## non-crystalline silicon boron aluminum oxynitride (Si0.7B0.24Al0.06O1.415N0.29)
r2SCAN+rVV10 results
remark: a learned potential made the glass; the cells have voids
vibrational specific heat (harmonic, T = 100 K): 0.255 kJ/(kg K)
vibrational specific heat (harmonic, T = 150 K): 0.409 kJ/(kg K)
vibrational specific heat (harmonic, T = 200 K): 0.542 kJ/(kg K)
vibrational specific heat (harmonic, T = 250 K): 0.658 kJ/(kg K)
vibrational specific heat (harmonic, T = 300 K): 0.756 kJ/(kg K)
vibrational specific heat (harmonic, T = 400 K): 0.909 kJ/(kg K)

## non-crystalline Si3C2 (2.266 g/cc)
r2SCAN+rVV10 results
remark: a learned potential made the glass
vibrational specific heat (harmonic, T = 100 K): 0.217 kJ/(kg K)
vibrational specific heat (harmonic, T = 150 K): 0.395 kJ/(kg K)
vibrational specific heat (harmonic, T = 200 K): 0.548 kJ/(kg K)
vibrational specific heat (harmonic, T = 250 K): 0.670 kJ/(kg K)
vibrational specific heat (harmonic, T = 300 K): 0.765 kJ/(kg K)
vibrational specific heat (harmonic, T = 400 K): 0.894 kJ/(kg K)

## non-crystalline SiBCH (atomic ratio Si:B:C:H = 5:53:26:16, 2.004 g/cc)
r2SCAN+rVV10 results
remark: a learned potential made the glass
vibrational specific heat (harmonic, T = 500 K): 1.64 kJ/(kg K)
vibrational specific heat (harmonic, T = 600 K): 1.79 kJ/(kg K)

## non-crystalline Te0.55As0.39Ge0.06
r2SCAN+rVV10 results
remark: a learned potential made the glass
vibrational specific heat (harmonic, T = 100 K): 0.186 kJ/(kg K)
vibrational specific heat (harmonic, T = 150 K): 0.211 kJ/(kg K)
vibrational specific heat (harmonic, T = 200 K): 0.223 kJ/(kg K)
vibrational specific heat (harmonic, T = 250 K): 0.229 kJ/(kg K)
vibrational specific heat (harmonic, T = 300 K): 0.232 kJ/(kg K)
vibrational specific heat (harmonic, T = 400 K): 0.236 kJ/(kg K)

## non-crystalline Sb0.5Se0.39As0.11
r2SCAN+rVV10 results
remark: a learned potential made the glass
vibrational specific heat (harmonic, T = 500 K): 0.247 kJ/(kg K)
vibrational specific heat (harmonic, T = 600 K): 0.248 kJ/(kg K)

## non-crystalline boron silicon aluminum oxynitride (B0.64Si0.19Al0.17O1.478N0.078)
r2SCAN+rVV10 results
remark: a learned potential made the glass
vibrational specific heat (harmonic, T = 500 K): 1.13 kJ/(kg K)
vibrational specific heat (harmonic, T = 600 K): 1.22 kJ/(kg K)

## amorphous In77Zn13Ge10 oxide
r2SCAN+rVV10 results
remark: a learned potential made the glass
vibrational specific heat (harmonic, T = 100 K): 0.176 kJ/(kg K)
vibrational specific heat (harmonic, T = 150 K): 0.252 kJ/(kg K)
vibrational specific heat (harmonic, T = 200 K): 0.310 kJ/(kg K)
vibrational specific heat (harmonic, T = 250 K): 0.352 kJ/(kg K)
vibrational specific heat (harmonic, T = 300 K): 0.382 kJ/(kg K)
vibrational specific heat (harmonic, T = 400 K): 0.419 kJ/(kg K)

## non-crystalline hafnium aluminum oxynitride (Hf0.92Al0.08O1.261N0.466)
r2SCAN+rVV10 results
remark: a learned potential made the glass
vibrational specific heat (harmonic, T = 100 K): 0.113 kJ/(kg K)
vibrational specific heat (harmonic, T = 150 K): 0.165 kJ/(kg K)
vibrational specific heat (harmonic, T = 200 K): 0.208 kJ/(kg K)
vibrational specific heat (harmonic, T = 250 K): 0.240 kJ/(kg K)
vibrational specific heat (harmonic, T = 300 K): 0.264 kJ/(kg K)
vibrational specific heat (harmonic, T = 400 K): 0.295 kJ/(kg K)

## non-crystalline Ge0.36Te0.3As0.27P0.07
r2SCAN+rVV10 results
remark: a learned potential made the glass
vibrational specific heat (harmonic, T = 500 K): 0.282 kJ/(kg K)
vibrational specific heat (harmonic, T = 600 K): 0.284 kJ/(kg K)

## a-W0.61Si0.39
r2SCAN meta-GGA results
remark: a learned potential made the glass
vibrational specific heat (harmonic, T = 100 K): 0.111 kJ/(kg K)
vibrational specific heat (harmonic, T = 150 K): 0.144 kJ/(kg K)
vibrational specific heat (harmonic, T = 200 K): 0.164 kJ/(kg K)
vibrational specific heat (harmonic, T = 250 K): 0.175 kJ/(kg K)
vibrational specific heat (harmonic, T = 300 K): 0.182 kJ/(kg K)
vibrational specific heat (harmonic, T = 400 K): 0.191 kJ/(kg K)

## a-Fe0.85B0.05Co0.05P0.05
r2SCAN meta-GGA results
remark: a learned potential made the glass; some cells are partly ordered
vibrational specific heat (harmonic, T = 500 K): 0.454 kJ/(kg K)
vibrational specific heat (harmonic, T = 600 K): 0.459 kJ/(kg K)

## non-crystalline Ta0.39Nb0.31Hf0.18Ge0.12O2.35
r2SCAN+rVV10 results
remark: a learned potential made the glass
vibrational specific heat (harmonic, T = 500 K): 0.412 kJ/(kg K)
vibrational specific heat (harmonic, T = 600 K): 0.428 kJ/(kg K)